DFT results

[DFT (r2SCAN)] a-InGaZnO4, O atom (bonded to 3 In; 3.08 Å from the defect) at an O vacancy (charge 0; the missing O was bonded to 2 Ga and 1 Zn; nearest metals Ga at 1.4 Å, Ga at 1.5 Å, Zn at 2.8 Å, In at 2.9 Å and In at 3.4 Å) (remark: not checked against measurements; a learned potential made the glass; includes a lasting rearrangement of the glass; with the core hole its sign may differ): initial-state ΔBE(O 1s) vs. the O mean in the defect-free film = -0.10 eV, initial-state oxygen 1s core-electron binding energy minus that of the same atom without the defect = 0.00 eV
[PBEsol on HSE06 geometries] HfO2 in Pca21, vacancy of O, charge +1, spin 1/2, on the O site with 3 Hf at a mean 2.10 Å, about C1 symmetry, nucleus: Hf with 7 O at 2.04 to 2.26 Å, 6.47 Å from the atom with the most spin (remark: hardly checked against measurements for such a metal; the electron may be partly the host's own; the orbital term is left out, and may be large; the isotropic part lacks core polarization): isotropic hyperfine coupling constant of ¹⁷⁷Hf = 18.4 MHz, ¹⁷⁷Hf anisotropic hyperfine parameter b (A∥ = a + 2b) = 0.52 MHz
[transition-state theory on RPBE//r2SCAN+rVV10] otherwise H-covered Si(001)-2×1 with rebonded SB steps, reaction AsH3(g) → AsH2* + H* (dissociative adsorption) at the two atoms of the upper terrace's last dimer (bare Si and bare Si), 4.73 nm² cell (remark: r2SCAN+rVV10 missed its lab check on barriers): log rate (base 10, s⁻¹ per free site) with the gas at 1 Torr as the initial state, at 400 °C = 0.8, log rate (base 10, s⁻¹ per free site) with the gas at 1 Torr as the initial state, at 600 °C = 1.2, log rate (base 10, s⁻¹ per free site) with the gas at 1 Torr as the initial state, at 800 °C = 1.5, log rate (base 10, s⁻¹ per free site) with the gas at 1 Torr as the initial state, at 1000 °C = 1.7, log10 of the rate constant in s⁻¹ from the adsorbed state at 400 °C = 9.9
[DFT (r2SCAN)] silicon dioxide (SiO2) in P3121, no. 152, α-quartz structure, uniaxial tension along [2-1-10], all other stress components relaxed: separation of the silicon–oxygen neighbours most extended by the load at 12.5% applied tensile strain = 1.645 angstrom, separation of the silicon–oxygen neighbours most extended by the load at 15% applied tensile strain = 1.658 angstrom, separation of the silicon–oxygen neighbours most extended by the load at 17.5% applied tensile strain = 1.673 angstrom, separation of the silicon–oxygen neighbours most extended by the load at 20% applied tensile strain = 1.688 angstrom, separation of the silicon–oxygen neighbours most extended by the load at 22.5% applied tensile strain = 1.705 angstrom, separation of the silicon–oxygen neighbours most extended by the load at 25% applied tensile strain = 1.726 angstrom
[r2SCAN+rVV10] bare (0001) face of ruthenium, reaction Hf(MeCp)2Me(OMe) → C14H19HfO* + H* (by C-H scission; Hf(MeCp)2Me(OMe) = methoxo(methyl)bis(methylcyclopentadienyl)hafnium) at a full inhibitor layer of butanethiol (bound by BuSH → C4H9S* + ½ H2; 5.7 per nm²), less one molecule per cell,, 1.57 nm² of surface per supercell (remark: an unconfirmed saddle): d(C–H) of the reacting pair at the TS = 1.66 angstrom, d(H–Ru) of the reacting pair at the TS = 1.68 angstrom, d(C–Ru) of the reacting pair at the TS = 2.42 angstrom